Simulation summary

O2 as a molecular interstitial in an amorphous oxide with cation composition In:Ga = 2:1, charge -1, as a superoxide ion, with O bonded to In at 2.36 Å, In at 2.37 Å, and O bonded to In at 2.26 Å, In at 2.38 Å / r2SCAN (remark: a learned potential made the glass) / length of the O-O bond 1.315 Å / highest harmonic wavenumber of the defect with the host atoms frozen 1184 1/cm / mean Bader charge on those oxygen atoms -0.41 e
amorphous InGaZnO4 with a low mass density of 5.24 g cm⁻³, O atom (bonded to 2 In and 2 Zn; 3.13 Å from the defect) at interstitial H (charge -1; as H on metal; nearest metals In at 1.8 Å, In at 2.8 Å, Ga at 3.0 Å, Zn at 3.2 Å and In at 3.3 Å) / HSE06 on r2SCAN geometries (remark: such values missed their lab check; a learned potential made the glass; usually not the lowest form at this charge; includes a lasting rearrangement of the glass) / nuclear quadrupole coupling constant C_Q of ¹⁷O 5.99 MHz
gaseous Mo(CO)4(N2), name: tetracarbonyl(dinitrogen)molybdenum / ωB97X-D3(BJ) / Hirshfeld charge q(Mo) 0.31 e / least positive net Hirshfeld charge on one coordinated CO -0.14 e / maximum Hirshfeld partial charge among the CO ligands -0.06 e / Hirshfeld charge on the dinitrogen ligand 0.06 e
methylated amorphous SiO2 (a model of SiOCH), with 2.8 Si-CH3 and 1.4 OH per nm², tetraisopropoxohafnium adsorbed, 1.45 nm² cell / r2SCAN+rVV10 (remark: one patch of a glass that a learned potential made; the slab may have a lower form) / Δμ per cell on adsorption (positive for positive end outward) 0.35 e Å / vibrational zero-point term in the adsorption energy 0.12 eV / molar entropy of adsorption (harmonic) at 250 °C and 1 bar -271 J/(mol K)
initially bare GaN(10-10) surface at HF coverage of 3.0 nm⁻², removal of one surface atom as GaF3(g), 0.99 nm² cell / r2SCAN+rVV10 (remark: not checked against measurements; an upper bound) / minimum removal energy over the sites sampled, any ligands coming from the surface 7.03 eV
Li2Pd3B (P4332), r2SCAN structure / HSE06 + Boltzmann transport with a constant mean free path (remark: the same calculation in r2SCAN missed its lab check) / ordinary Hall coefficient for ω_cτ ≪ 1 at 295 K (R_H < 0 for electrons) -7.08 ×10⁻¹⁰ m³/C
W 5-atom cluster supported on TiN(111) with a complete O layer occupying the next layer of N sites, lowest form found, unreacted with the surface / PBEsol (remark: the same calculation in r2SCAN+rVV10 missed its lab check; rests on an intact structure that is metastable against reacting with the surface; an idealized termination) / energy to split into supported clusters of 3 and 2 atoms 3.92 eV
the gas-phase dissociative electron attachment e⁻ + GaMe2(SMe) → GaMe2⁻ + SMe / CCSD(T)//ωB97X-D3(BJ) (remark: not checked against measurements) / thermodynamic threshold (T = 0 K) 2.60 eV
bare amorphous HfO2, etch step NF3(g) → 2 F (each on 1 Hf) + NF (on 1 O) (NF3 breaking its N-F bond), 1.19 nm² cell / transition-state theory on RPBE//r2SCAN+rVV10 (remark: not checked against measurements; one patch of a glass that a learned potential made) / log10 r (r in s⁻¹ per free site) from the gas phase at 1 Torr, 25 °C -3.3 / log10 r (r in s⁻¹ per free site) from the gas phase at 1 Torr, 250 °C -1.2 / log10 r (r in s⁻¹ per free site) from the gas phase at 1 Torr, 600 °C 0.1
otherwise H-covered Ge(001)-2×1, reaction BH3(g) → BH2* + H* (dissociative adsorption) at the two atoms of one dimer (bare Ge and bare Ge), 2.56 nm² cell / rev-vdW-DF2//r2SCAN+rVV10 (remark: not checked against measurements) / adsorption energy before reaction (negative if bound) -1.24 eV
zeta-niobium(V) oxide, substitutional Al impurity at the Nb site (AlNb) / DD-RSH-CAM (remark: a charge may not be stable) / acceptor ionization energy (0/1-) 1.81 eV / charge-state transition level (0/1-) under the CBM 3.16 eV / charge-state transition level (1-/2-) referenced to the VBM 2.02 eV / charge-state transition level (1-/2-) under the CBM 2.95 eV
wurtzite GaN containing 8.33 at.% lutetium relative to total cations, (0001) film at -3% biaxial strain, one quasi-random Ga44Lu4N48 cell, single domain / PBEsol (remark: not checked against measurements) / e33 0.45 C/m² / e31 -0.66 C/m² / e15 -0.46 C/m² / clamped-film piezoelectric coefficient e31,f -0.80 C/m²
c-boron nitride, W interstitial (W_i) / r2SCAN with HSE06 band edges (remark: a lower state may be missing; not converged with the cell's size; such peaks were too low in GaN) / vertical emission energy for radiative electron capture by the +1 state 2.66 eV
V_O near the HfO2/Si(001) interface, 3.2 Å into the amorphous HfO2 from interface 2, the lower (001) face of Si against HfO2, at a site bonded to 3 Hf / HSE06 (remark: one site in one model; not converged with the cell's size; a lower structure may be missing; this method missed its lab check) / ε_vert(+2→+1) − E_V(Si) 1.36 eV / Franck-Condon relaxation energy in charge state +1 after the vertical transition from +2 1.05 eV / mass-weighted structural difference between the equilibrium geometries in charge states +2 and +1 5.7 amu^½ Å
amorphous In-Zn-O with In:Zn = 1:3, O atom (neighbours Zn at 2.07 Å (which has 4 O), In at 2.14 Å (6 O), In at 2.18 Å (6 O), In at 2.18 Å (6 O)), defect-free, quenched sample 4, 1 eV broadening, energy scale calibrated to ZnO's measured peak / r2SCAN with half a core hole (remark: such values missed their lab check; a learned potential made the glass) / E_onset (O K-edge, σ = 0.25 Mb) 531.75 eV / O K-edge XAS centroid (528–548 eV) 538.47 eV / O K-edge XANES peak energy (peak 1 of 3) 534.3 eV / photon energy of O K-edge absorption peak 2 of 3 538.0 eV / O K-edge XAS peak energy E_peak (3rd of 3) 540.1 eV
paratellurite (tellurium dioxide), substitutional Ta impurity at the Te site (TaTe) / r2SCAN with HSE06 band edges (remark: this method missed its lab check on levels) / zero-phonon line (ZPL) for hole capture at q = -1 2.46 eV / d_FC (hole capture, initial charge state -1) 0.84 eV / average phonon energy for hole capture in charge state -1 46 meV / Huang–Rhys factor (lower bound) for hole capture in the -1 charge state 18.2 / classical energy barrier for hole capture by multiphonon emission at charge -1 0.79 eV / emission linewidth at 300 K for hole capture by the -1 charge state 0.55 eV
a-SiCN:H (39 at.% H, Si36N22C28H54), reaction Si-H + H2O → Si-OH + H2 of one molecule with one Si-H bond, at one 1.5 Å bond picked for a low transition state, with the attacked Si bonded to 1 H, 1 N and 2 C, and the leaving H to 1 Si / r2SCAN+rVV10 (remark: this method missed its lab check on reaction energies; the glass is a bond-switching model) / E(reacted glass) + E(gas-phase by-product) − E(pristine glass) − E(gas-phase reactant) -1.15 eV
Rh(211)-adsorbed Rh(CH3C(O)CHC(CH2)O)(CO)2 / rev-vdW-DF2 / d(Rh–C) in the adsorbate 2.01 Å
the reaction Mo(C6H6)(CO)3* → Mo(cyclo[CCHCHCHCHCH])(CO)3* + H* on Mo(110) precovered with 11.4 O per nm², 1.75 nm² cell / optB88-vdW//rev-vdW-DF2 (remark: the same calculation in rev-vdW-DF2 missed its lab check on clean surfaces' barriers; the layer has a lower arrangement that the search missed; the layer rearranges into a higher form than its reference, and a lower one may exist; the clean surface's cell may differ in width; it binds differently on the clean surface) / ΔE_a,app (covered − clean), with gas-phase reference states 3.98 eV
wurtzite AlN containing 8.33 at.% indium relative to total cations, (0001) film at 0% biaxial strain, one quasi-random Al44In4N48 cell, single domain / PBEsol (remark: the same calculation in r2SCAN+rVV10 missed its lab check) / substrate-clamped piezoelectric constant d33,f in the out-of-plane direction 4.32 pm/V
cluster of 4 Co atoms on Ti(0001), lowest heaped or upright form / PBEsol (remark: includes a change of the slab's own moment; the program warned about an electronic state; the slab's magnetism may be an artefact) / closest Co···Co contact within the cluster 2.26 Å / closest contact with a surface Ti atom 2.26 Å / Σm_Hirshfeld over the cluster atoms (spin only) 3.1 μ_B / binding energy of the cluster to the surface, relative to the free cluster in the same frozen geometry (positive if bound) 11.46 eV
a-InGaZnO (In:Ga:Zn = 3:1:2), O atom (neighbours Zn at 2.01 Å (which has 5 O), In at 2.06 Å (4 O), In at 2.10 Å (6 O); 2.47 Å from the defect) at an O vacancy holding one H (charge +1; as H on metal; the missing O was bonded to 3 In and 1 Zn; nearest metals Zn at 1.8 Å, In at 2.1 Å, In at 2.5 Å, In at 2.6 Å and Zn at 3.6 Å) / HSE06 ΔSCF on r2SCAN geometries (remark: not checked against measurements; a learned potential made the glass; without the cell's charged background, about 0.2 eV higher per unit of positive charge) / O 1s core-level binding energy shift relative to the O average in the defect-free film -0.53 eV
bare W(110), bis(tert-butylimido)bis(dimethylamido)molybdenum adsorbed on a full inhibitor layer of trimethoxy(propyl)silane (bound by Si(nPr)(OMe)3 → SiC5H13O2* + CH2O* + ½ H2; 2.0 per nm²), 1.48 nm² cell, gas at 10 Pa / transition-state theory on r2SCAN+rVV10 (remark: not checked against measurements; with estimated vibrations) / log10 θ_mol,eq (fractional, non-reactive) at 250 °C -8.1
AlN(10-10) surface with each top-layer Al capped by one NH2 and each top-layer N by one H, gain peak (mostly the symmetric N-H stretch of NH2 bonded to Al) in the infrared difference spectrum (after less before, reacting groups only, field normal to the surface, 20 cm-1 line width) of the step N-H* + Hf(NEtMe)4 → N-Hf(NEtMe)3* + HNEtMe, 0.9 nm² cell / r2SCAN+rVV10 (remark: noisy force constants; the product may have lower forms) / wave number (harmonic) 3496 1/cm